DFT results

Crystal, Case, Functional, Remark, "Baseline mean ICOHP per surviving N–Si back bond, prior to modification, surface N that goes on to bond 1 added H [eV]", "Mean ICOHP of the intact N–Si back bonds after modification, for surface N bonded to 1 added H [eV]"
"β-Si₃N₄(0001) surface bearing 6.0 OH and 6.0 NH per nm², with 4.0 HF per nm² adsorbed", 1.50 nm² cell, r2SCAN+rVV10, "a rebuilt layer, which a real surface needn't reach; from a provisional projection; the starting surface has a lower form", -8.23, -8.40